Computed values

Q: What does WC give for SrPtSn [P213]?
A: The average DOS within approximately ±0.4 eV of the Fermi level is 0.406 states/eV per atom.

Task: estimate the HSE06 result for Sc1 Ta5 [Cm] (pressure: 1 GPa).
Answer: calculated energy gap 0.00 eV